First-principles data

- NiSi [#62], hafnium atoms randomly occupying silicon lattice sites, c = 3.1/100 per lattice site, or 6% relative to Si sites only, static ions, directional average: LDA + Kubo-Greenwood on PBEsol geometries (remark: many defects may have changed form on relaxing) residual (zero-temperature) resistivity 63.8 μΩ cm, concentration-normalised residual resistivity of the defects 20 μΩ cm per % of sites
- amorphous GaZnO_x (Ga/Zn = 5/1), Zn atom (bonded to 4 O; 3.58 Å from the defect) at an O vacancy holding one H (charge -1; as H on metal; the missing O was bonded to 3 Ga; nearest metals Ga at 1.6 Å, Ga at 1.7 Å, Ga at 2.2 Å, Ga at 3.2 Å and Ga at 3.3 Å): HSE06 on r2SCAN geometries (remark: such values missed their lab check; a learned potential made the glass; metals trap two of the electrons) ⁶⁷Zn quadrupole coupling constant (C_Q) -27.4 MHz
- reaction Al(acac)I* → AlI* + acac* on Al/Cu-terminated η2-CuAl(001) (axes b < c < a), acac: acetylacetonate: RPBE//rev-vdW-DF2 activation energy from the adsorbed reactant 1.15 eV
- uncovered (111) face of iridium, C atom (bonded to H and 2 C) of intact adsorbed Ir(acac)3, adsorbed at a surface density of 0.63 × 10¹⁴ per cm²: r2SCAN ΔSCF on r2SCAN+rVV10 geometries (remark: not checked against measurements) initial-state part of the C 1s shift (relative to C bonded to H and 2 C in gaseous Ir(acac)3, after adding the adsorbate-free surface's work function) 2.02 eV
- monoclinic HfO2, S_O–Mg_Hf center, net charge 0, at the O lattice position having 3 Hf atoms 2.04 to 2.14 Å away: r2SCAN Q_O (Bader, single atom at r = 1.7 Å from the defect centre) -1.23 e, Q_O (Bader, single atom at r = 2.2 Å from the defect centre) -1.32 e, Q_O (Bader, single atom at r = 2.3 Å from the defect centre) -1.37 e, Q_Hf (Bader, single atom at r = 2.5 Å from the defect centre) 2.56 e, Q_Hf (Bader, single atom at r = 2.7 Å from the defect centre) 2.56 e, Q_O (Bader, single atom at r = 2.8 Å from the defect centre) -1.38 e
- clean C54-TiSi2(001), Hf atom (bonded to 4 N, and to 2 Si of the surface) of intact adsorbed Hf(NEtMe)4, adsorbed at a surface density of 0.64 × 10¹⁴ per cm²: RPBE ΔSCF on r2SCAN+rVV10 geometries (remark: not checked against measurements; the thin slab distorts; the surface is metastable, as it has a lower form; less sure for a transition metal in a compound) core-level Hf 4f7/2 binding-energy shift (relative to Hf bonded to 4 N in gaseous Hf(NEtMe)4, after adding the adsorbate-free surface's work function) -0.75 eV
- In:HfO2 in the antipolar Pbca phase, 6.25 cation% In, with compensating V_O on 1.56% of O sites, Hf30In2O63 SQS supercell, one configuration, matched to the polar phase's (111) plane at +2% biaxial strain, own lowest-energy orientation: r2SCAN+rVV10 volume/cation 33.84 Å³, mean biaxial stress (tension positive) 7.6 GPa
- rupture of the Si–N bond of Si(CH3)(NH2)2-NHSiH3 (a molecular model of SiCN) in water on attack by HO2⁻ (whose O–O linkage stays intact), 3 extra explicit H2O, [etchant] = 1 M, associative pathway: r2SCAN-D4/SMD//B3LYP-D4 (remark: this method missed its lab check; the change with temperature is unreliable; ωB97M-V's Si-N barriers are far below those from measured etch rates) base-10 logarithm of the per-bond Eyring rate in s⁻¹ at 80 °C and an etchant concentration of 1 mol L⁻¹ 2.5
- gas-phase dissociative ionization e⁻ + Zr(vinyl)(NMe2)3 → Zr(NMe2)3⁺ + C2H3 + 2 e⁻: B2GP-PLYP-D3(BJ)//ωB97X-D3(BJ) (remark: not checked against measurements) minimum energy thermochemically required for the reaction at 0 K 8.71 eV
- rutile TiO2 codoped with 2 Al_Ti and 1 Mo_Ti per 8 f.u., T = 0 K, single domain, strain fixed at the zero-stress geometry, most favorable configuration found, SG Imm2, ideal rutile cell axes, a ≤ b: LDA (remark: the same calculation in r2SCAN+rVV10 missed its lab check; functionals give different space groups; the cell is polar, so this may be a frozen ferroelectric's response; undoped rutile TiO2 comes out much too soft) minimum principal static relative permittivity 48.0, median eigenvalue of the static permittivity tensor εs 64.1, largest principal static dielectric constant 182
- 4H-SiC [#186], Mg_Si–C_Si center, global-minimum configuration found for each charge state: DD-r2SCAN (remark: not checked against measurements) lowest principal value of the defect elastic dipole, q = -2, Fermi energy at the valence-band maximum (expansion positive) -6.5 eV, middle of the three eigenvalues of the elastic dipole P, charge state q = -2, Fermi level pinned at the VBM, P > 0 for expansion -1.9 eV, elastic dipole tensor, max. principal value (q = -2, EF at VBM, > 0 for expansion) 0.6 eV
- gas-phase adduct of Al(CH3O)2F with CH3OH preceding protonolysis to Al(CH3O)3 and HF, calculated as a singlet: PBE0-D3(BJ)//ωB97X-D3(BJ) (remark: not checked against measurements) ΔH(298 K) relative to separated reactants -109.0 kJ/mol
- InGaZnO4 (amorphous, quench rate = 3 K/ps), O atom (neighbours Ga at 1.88 Å (which has 4 O), Ga at 1.88 Å (5 O), In at 2.07 Å (5 O); 3.93 Å from the defect) at an O vacancy (charge 0; the missing O was bonded to 2 In, 1 Ga and 1 Zn; nearest metals Zn at 1.5 Å, In at 1.9 Å, Ga at 2.1 Å, In at 3.0 Å and Ga at 3.6 Å), broadened by 1 eV, energy scale aligned to the experimental peak of ZnO: r2SCAN with half a core hole (remark: such values missed their lab check; a learned potential made the glass; includes a lasting rearrangement of the glass) O K-edge absorption onset at a cross section of 0.25 Mb 532.28 eV, O K-edge XAS centroid (528–548 eV) 539.07 eV, E_peak (O K-edge XAS, peak 1 of 2) 537.4 eV, O K-edge absorption peak energy (2nd of 2 peaks) 546.6 eV
- Co substituting for Al at the Σ5 (210)[001] symmetric tilt grain boundary in CsCl-type RuAl, most stable site, one solute atom per 1.19 nm²: r2SCAN nearest Ru neighbour distance from the Co solute 2.54 Å, nearest Al neighbour distance from the Co solute 2.74 Å, q_Bader of the Co solute 0.29 e, Hirshfeld-partitioned magnetic moment of solute Co 2.06 μB, Voronoi atomic volume of segregated Co 14.1 Å³
- one O2 molecule on free-standing nanoporous graphene (one C6 ring removed, 6 edge atoms each passivated by one H): rev-vdW-DF2 on r2SCAN+rVV10 geometries (remark: r2SCAN+rVV10 missed its lab check on the few such cases measured; the gas may also react with the sheet) energy of the physisorbed state relative to the separated adsorbate and surface -0.139 eV
- amorphous Ga2O3, O atom (bonded to 3 Ga; 2.45 Å from the defect) (the higher in coupling of 2 such) at interstitial H (charge -1; as a hydroxyl; nearest metals Ga at 2.5 Å, Ga at 2.6 Å, Ga at 3.1 Å, Ga at 3.1 Å and Ga at 3.2 Å): HSE06 on r2SCAN geometries (remark: such values missed their lab check; a learned potential made the glass; metals trap two of the electrons; includes a lasting rearrangement of the glass) nuclear quadrupole coupling constant C_Q of ¹⁷O 6.99 MHz
- diffusion of the pair of substitutional Mn and a vacancy on Si sites in bulk C11b MoSi2: PBEsol (remark: not checked against measurements) migration activation energy 0.70 eV
- gas-phase dissociation Ni(OH)(dmamp) → Ni(dmamp) + OH, dmamp: 1-dimethylamino-2-methyl-2-propoxo: ωB97M-V//ωB97X-D3(BJ) (remark: not checked against measurements) bond dissociation energy at 0 K 4.14 eV
- OH-terminated α-cristobalite SiO2(101) with 4.9 single Si-OH groups per nm², band of the bend of OH bonded to Hf and Si (the lower in wavenumber of 2 such; one mode per cell) at the reacting site before the step Hf-O-H* + InMe3 → Hf-O-InMe2* + CH4 (earlier: HfCl4 binds at O-H and loses Cl as HCl, then H2O replaces the grafted group's Cl with OH, releasing HCl (three times)), in-plane cell area of 1.6 nm²: PBEsol (remark: not checked against measurements; less sure, as it couples to atoms that were held) infrared intensity I⊥ (per cell, field perpendicular to the surface plane) 24 km/mol
- amorphous GaZnO_x (Ga/Zn = 2/1), Zn atom (neighbours O at 1.94, 2.02 and 2.10 Å; H at 1.63 Å; nearest metal Ga at 2.86 Å; 1.63 Å from the defect) at an O vacancy holding two H (charge +2; as one H on metal and a hydroxyl; the missing O was bonded to 2 Ga and 2 Zn; nearest metals Ga at 1.9 Å, Zn at 1.9 Å, Ga at 2.4 Å, Zn at 2.5 Å and Zn at 3.3 Å): LAK ΔSCF on r2SCAN geometries (remark: not checked against measurements; a learned potential made the glass; without the cell's charged background, about 0.2 eV higher per unit of positive charge) Zn 2p XPS binding energy shift vs. the mean over Zn atoms in the defect-free film 0.57 eV
- β-Si3N4(0001) with NH2 at 6.0 × 10¹⁴ cm⁻² and NH at 6.0 × 10¹⁴ cm⁻², reaction N-H* + N-Ga(NH2)2* → (N)2Ga(NH2)* + NH3 (condensation; following N-H* + GaMe3 → N-GaMe2* + CH4 and then N-GaMe2* + NH3 → N-GaMe(NH2)* + CH4 and then N-GaMe(NH2)* + NH3 → N-Ga(NH2)2* + CH4; the grafted Ga is bonded to one N and one NH2 of the surface), in-plane supercell area of 1.50 nm²: r2SCAN+rVV10 (remark: the saddle covers only part of the step) zero-point energy correction to the activation energy -0.03 eV
- corundum (Al2O3), Tc_Al defect, charge +1, spin 3/2, about C3 symmetry, nucleus: Al with 6 O at 1.85 to 1.97 Å, 3.3 Å from the atom with the most spin, mean of 3 alike: HSE06 ²⁷Al CQ 1.54 MHz, η 0.46, Voronoi spin population of the atom 0.004 electrons, s contribution to the site's PAW-sphere spin magnetisation 0.001 electrons, atomic p spin population ρp (PAW sphere) 0.002 electrons, atomic d spin population ρd (PAW sphere) 0.001 electrons
- combined attack of HF(aq) and H3O⁺(aq) that cleaves the Si–N bond in silicon nitride modeled as the cluster SiF3-NHSiF3, explicit solvation by 3 extra waters, 1 molar etchant in preassociated form, associative channel: ωB97M-V/C-PCM//B3LYP-D4 (remark: this method missed its lab check; a structure keeps a stray imaginary mode) G_rel of the product complex (25 °C, reference: infinitely separated reactants) -34.0 kJ/mol
- otherwise clean GaAs(111)A-2×2, reaction AsH3(g) + Cl* → AsH2* + HCl(g) (exchange with a surface group; the molecule's H atom bonds to the surface group's Cl atom, and the rest of the molecule stays on the surface) at a surface Ga atom, a neighbouring As bears H, 1.66 nm² cell: transition-state theory on r2SCAN+rVV10 (remark: not checked against measurements; the products lie above the transition state) log10 of the gas-surface reaction rate in s⁻¹ per free site at a reactant gas pressure of 1 Torr and 400 °C -2.8, log10 of the gas-surface reaction rate in s⁻¹ per free site at a reactant gas pressure of 1 Torr and 550 °C -1.8, log10 of the gas-surface reaction rate in s⁻¹ per free site at a reactant gas pressure of 1 Torr and 700 °C -1.0, log10 of the rate constant in s⁻¹ from the adsorbed state at 400 °C 3.3, log10 of the rate constant in s⁻¹ from the adsorbed state at 550 °C 4.9, log10 of the rate constant in s⁻¹ from the adsorbed state at 700 °C 6.0